Calculated properties

When a (120)-oriented surface of ReIr4 [I4/m] is calculated with r2SCAN meta-GGA, the E_surf is 3.18 J m⁻².

When the (10-10) surface of Lu2Mg3Pb3 [P63/mcm] is calculated with r2SCAN meta-GGA, the E_surf is 0.81 J m⁻².

We ran r²SCAN+D4 on a (20-1)-oriented surface of CdP2O6N2H6 [P21] (remark: perhaps lowered by a distortion) and found that its E_surf is 0.77 J m⁻².

When a (041)-oriented surface of Sr5NiPd2Zn2 [Cmcm] (spin polarization neglected) is calculated with r2SCAN meta-GGA, the E_surf is 0.45 J m⁻².

When the (112) surface of MgPd2Zn [I4/mmm] is calculated with r2SCAN meta-GGA, the E_surf is 1.27 J m⁻².

We ran r2SCAN meta-GGA on a (111)-oriented surface of MnFeCo2 [Fm-3m] and found that its E_surf is 2.79 J m⁻².

We ran r2SCAN meta-GGA on a (112)-oriented surface of tetragonal scheelite BiVO4 [I41/a] and found that its E_surf is 0.52 J m⁻².

We ran r2SCAN meta-GGA on the (130) surface of Fe9Ga [P4/m] and found that its E_surf is 2.38 J m⁻².

When a (110)-oriented surface of Pt4Si [Cmmm] is calculated with DFT-LDA, the E_surf is 2.03 J m⁻².

When a (01-11)-oriented surface of Li3Ga2N3 [P3m1] is calculated with r2SCAN meta-GGA (remark: may be polar), the E_surf is 1.15 J m⁻².

When a (110)-oriented surface of Ba3B2N4 [Pm-3m] is calculated with r2SCAN meta-GGA (remark: may be polar), the E_surf is 0.95 J m⁻².

When the (0001) surface of Ti12Pt2Au4C9 [P-3m1] is calculated with r2SCAN meta-GGA, the E_surf is 0.84 J m⁻².

We ran r²SCAN+rVV10 on a (001)-oriented surface of Hf2Pd12Cu2I3 [P-4m2] and found that its E_surf is 0.28 J m⁻².

We ran r2SCAN meta-GGA on a (100)-oriented surface of Ta2Mo16H3Te24 [P-1] and found that its E_surf is 0.30 J m⁻².

When the (001) surface of CsIr4Ga2Al2 [P4/nmm] is calculated with r²SCAN+rVV10, the E_surf is 0.11 J m⁻².

When a (113)-oriented surface of PtCu2Au5 [P4/mmm] is calculated with r2SCAN meta-GGA, the E_surf is 1.19 J m⁻².